{"compound": "BeCdHgSe3", "space_group": "P3m1", "method": "HSE", "electron effective mass m* [m_0]": 0.11}
{"compound": "SnSb3", "space_group": "No. 139", "method": "GGA-PBEsol", "density of electronic states g(E) within roughly 0.2 eV on either side of the Fermi level [states/eV per atom]": 0.484, "GH [GPa]": 27.65, "isotropic Young's modulus in the Voigt–Reuss–Hill (VRH) scheme [GPa]": 72.14, "energy per atom referenced to the R-3m structure [meV/atom]": 14.79, "Hill-averaged Poisson ratio": 0.304, "longitudinal wave speed cL in a polycrystal [km s⁻¹]": 3.732}
{"compound": "Ag3InAl2Se6", "space_group": "No. 82", "method": "B3PW91", "theoretical lowest direct bandgap [eV]": 2.010}
{"compound": "Ca2CrI6", "space_group": "No. 162", "system": "pressure: 1 GPa", "method": "HSE", "magnetization M [μB per atom]": 0.44}
{"compound": "Lu6NiIn2", "space_group": "No. 189", "method": "PET-OMat-S (machine-learned potential)", "average volume per atom [Å3/atom]": 25.5}
{"compound": "Ga5Al3Sb8", "space_group": "R3m", "method": "PBEsol+D3", "remark": "doubtful: it includes the strain energy of another functional's geometry", "E_form [eV atom⁻¹]": -0.11}
{"compound": "Cd5Hg2STe6", "space_group": "Cm", "system": "+2.4% biaxial strain in the (001) plane", "method": "PET-MAD-S 1.6+D3(BJ) (machine-learned potential)", "E_strain [meV/atom]": 5.378, "mean in-plane stress σ∥ (positive = tensile) [GPa]": 1.080}
{"compound": "Mg4ZrAg5", "space_group": "No. 123", "system": "+0.5% biaxial strain parallel to (110)", "method": "GGA-PBEsol", "density of electronic states g(E) within roughly 0.2 eV on either side of the Fermi level [states/eV per atom]": 0.473, "E_strain [meV/atom]": 0.382, "mean in-plane stress σ∥ (positive = tensile) [GPa]": 0.728}
{"compound": "LiLuS2", "space_group": "No. 166", "system": "-3% biaxial strain parallel to (0001)", "method": "HSE", "theoretical electronic band gap [eV]": 2.69}
{"compound": "CdGaSiN3", "space_group": "No. 9", "method": "MACE-MPA-0 (machine-learned potential)", "bulk modulus B0 [GPa]": 162}
{"compound": "Cd6S5Te", "space_group": "No. 5", "method": "Stillinger-Weber (force field)", "average volume per atom [Å3/atom]": 26.2}
{"compound": "Pt2PdSe6", "space_group": "No. 162", "system": "P-31m chemical order, 33% hetero-pairs", "method": "MACE-MPA-0 (machine-learned potential)", "remark": "doubtful: it includes the strain energy of another functional's geometry", "configurational energy relative to the ordered P-31m structure containing 67% unlike pairs [meV/atom]": 3.790}
{"compound": "Pd2MnGa", "space_group": "No. 225", "method": "MACE-MPA-0 (machine-learned potential)", "E_form [eV atom⁻¹]": -0.49, "experiment": "formation enthalpy -218 kJ/mol (L21)"}
{"compound": "BaCaCu4O6", "space_group": "No. 11", "method": "GGA-PBEsol", "lowest Γ-point phonon frequency excluding acoustic modes (imaginary reported as negative) [1/cm]": 65.18}
{"compound": "C3H3BrN2O3", "space_group": "No. 11", "system": "+1% biaxial strain parallel to (001)", "method": "MS0", "theoretical electronic band gap [eV]": 3.47}
{"compound": "MgIrSn2", "space_group": "No. 63", "system": "+3% [001] uniaxial strain, lateral dimensions fixed", "method": "PET-OMat-S (machine-learned potential)", "E_strain [meV/atom]": 7.987, "uniaxial stress σ (positive in tension) [GPa]": 3.895}
{"compound": "Rh6PdCu", "space_group": "No. 12", "method": "GGA-PBEsol", "remark": "without LO-TO splitting", "highest optical phonon frequency at Γ [1/cm]": 246}
{"compound": "Y6CP2S3", "space_group": "C2/m", "method": "r²SCAN", "theoretical electronic band gap [eV]": 0.00}
{"compound": "W3Se2Te4", "space_group": "No. 187", "method": "optB86b-vdW", "remark": "doubtful: it includes the strain energy of another functional's geometry", "E_form [eV atom⁻¹]": -0.18}
{"compound": "Au7Pt", "space_group": "No. 139", "method": "r²SCAN", "average volume per atom [Å3/atom]": 17.2}
{"compound": "Lu3Ru2Zn4", "space_group": "No. 12", "system": "same cell size and shape as La3Ru2Zn4", "method": "LDA", "density of electronic states g(E) within roughly 0.2 eV on either side of the Fermi level [states/eV per atom]": 0.533}
{"compound": "MoW3Co8", "space_group": "P-4m2", "method": "HSE12", "magnetization M [μB per atom]": 1.54}
{"compound": "RuGe2", "space_group": "Cmce", "method": "GGA-PBEsol", "theoretical electronic band gap [eV]": 0.00}
{"compound": "AuRh7", "space_group": "Fm-3m", "system": "-2.4% uniaxial strain along [110]", "method": "r²SCAN+rVV10", "density of electronic states g(E) within roughly 0.2 eV on either side of the Fermi level [states/eV per atom]": 1.544, "E_strain [meV/atom]": 9.923, "uniaxial stress σ (positive in tension) [GPa]": -9.894}
{"compound": "Sr3V2Se7", "space_group": "No. 139", "system": "pressure: 3 GPa", "method": "GGA-PBEsol", "unit-cell parameter a [angstrom]": 4.659, "unit-cell parameter c [angstrom]": 25.78, "calculated density [g/cm³]": 5.446, "mean nearest-neighbor separation [angstrom]": 2.588, "min. V–1NN distance [angstrom]": 2.359, "distance from V to its farthest first-shell neighbor [angstrom]": 2.423}
{"compound": "MnCo2Sn", "space_group": "Fm-3m", "system": "+1.5% biaxial strain in the (111) plane, other dimensions held", "method": "PBEsol+DMFT", "theoretical electronic band gap [eV]": 0.00}
{"compound": "LTO lanthanum cuprate", "method": "WC", "remark": "doubtful: it includes the strain energy of another functional's geometry", "E_form [eV atom⁻¹]": -2.70}
{"compound": "ScIrCoSn", "space_group": "No. 216", "method": "r²SCAN+rVV10", "average volume per atom [Å3/atom]": 15.9}
{"compound": "NaZnSeH", "space_group": "No. 166", "method": "PBEsol+D3(BJ)", "average volume per atom [Å3/atom]": 17.0}
{"compound": "SbS", "space_group": "No. 164", "system": "ε_biax = +1% in the (0001) plane, all other strains zero", "method": "r²SCAN+D3(BJ)", "mean nearest-neighbor separation [angstrom]": 2.745, "min. S–1NN distance [angstrom]": 2.678, "distance from S to its farthest first-shell neighbor [angstrom]": 2.912}
{"compound": "SrLi4Ge3", "space_group": "P4/mmm", "method": "GGA-PBEsol", "E_form [eV atom⁻¹]": -0.31}
{"compound": "CrPt2Sn", "space_group": "No. 225", "method": "HSE", "remark": "not the ground state; doubtful: it includes the strain energy of another functional's geometry", "E_form [eV atom⁻¹]": -0.49}